PBEsol predicts that a neutral Ag vacancy in Na₃AgIn₂ in No. 227 (supercell of 24 atoms) has a near-Fermi-level density of states (DOS, window half-width ≈ 0.4 eV) of 0.353 states/eV per atom.

r2SCAN predicts that Hf₅CPN₃ in No. 8 has a near-Fermi-level density of states (DOS, window half-width ≈ 0.4 eV) of 0.288 states/eV per atom and a mixing energy relative to Hf₅CN₄ and Hf₅CP₄ in the I4/m structure of 179.0 meV/atom.

r2SCAN predicts that a neutral Al-on-Pt antisite in Mo6PtAl in Pm-3 (32-atom cell) has a near-Fermi-level density of states (DOS, window half-width ≈ 0.4 eV) of 0.626 states/eV per atom.

PBE gives a neutral Li vacancy in LiAg₂Al in No. 225 (supercell of 32 atoms) (remark: doubtful) a near-Fermi-level density of states (DOS, window half-width ≈ 0.4 eV) of 0.305 states/eV per atom.

PBE gives Pd replacing Pt (site 2 of 3) in Pt₃NiAl₆ in No. 156 (1 out of 9) a near-Fermi-level density of states (DOS, window half-width ≈ 0.4 eV) of 0.220 states/eV per atom.

PBE+D3(BJ) gives P replacing S (site 1 of 2) in GeSSe in No. 156 (x_P = 25%) a near-Fermi-level density of states (DOS, window half-width ≈ 0.4 eV) of 0.279 states/eV per atom.

LDA gives WMo3N4 in P-3m1 a near-Fermi-level density of states (DOS, window half-width ≈ 0.4 eV) of 0.387 states/eV per atom.

PBE predicts that neutral B at an interstitial site in Nb₃CN₂ in No. 187 (supercell of 24 atoms) (remark: doubtful) has a near-Fermi-level density of states (DOS, window half-width ≈ 0.4 eV) of 0.199 states/eV per atom.

LAK predicts that TaMoN₂ in No. 164 has a near-Fermi-level density of states (DOS, window half-width ≈ 0.4 eV) of 0.380 states/eV per atom.

PW91 gives Mn substituting for Cd in NaCdO2 in R-3m (25% Mn) (remark: doubtful) a near-Fermi-level density of states (DOS, window half-width ≈ 0.4 eV) of 0.445 states/eV per atom and a near-EF spin polarization of 55.50 %.

r2SCAN gives Sb substituting for Re in MoReS2Te2 in Imm2 (1 in 4) a near-Fermi-level density of states (DOS, window half-width ≈ 0.4 eV) of 0.394 states/eV per atom.

PBEsol gives Hf₂Zr₂TiAlN₆ in No. 5 a near-Fermi-level density of states (DOS, window half-width ≈ 0.4 eV) of 0.267 states/eV per atom and a mixing energy relative to HfZrTiN₃ and HfZrAlN₃ in the C2 structure of -7.309 meV/atom.

LDA gives Sn replacing Hf in Hf₂TaNbN₄ in No. 187 (1 out of 8) a near-Fermi-level density of states (DOS, window half-width ≈ 0.4 eV) of 0.338 states/eV per atom.

LDA gives fcc Ag a near-Fermi-level density of states (DOS, window half-width ≈ 0.4 eV) of 0.264 states/eV per atom, a Hill-averaged shear modulus GH of 38.77 GPa, a Young's modulus E in the Hill approximation of 106.3 GPa, an elastic constant C11 of 162.4 GPa, an elastic constant C12 of 125.1 GPa and an elastic constant C44 of 62.96 GPa. As measured, it has a shear modulus of 28 GPa (approximate), a Young's modulus of 76 GPa (fcc, 293 K), a C11 of 122.2 GPa (fcc, single crystal, 298 K), a C12 of 93 GPa (single crystal, 300 K) and a C44 of 46.1 GPa (fcc, 298 K).

AM05 gives Mn replacing Ru in RuCuAl₄ in No. 129 (1 out of 4) a near-Fermi-level density of states (DOS, window half-width ≈ 0.4 eV) of 0.504 states/eV per atom, a near-EF spin polarization of -12.67 % and a largest local magnetic moment (spin contribution) of 2.414 μB.

PBEsol gives LaCuSi in No. 194 a near-Fermi-level density of states (DOS, window half-width ≈ 0.4 eV) of 0.618 states/eV per atom.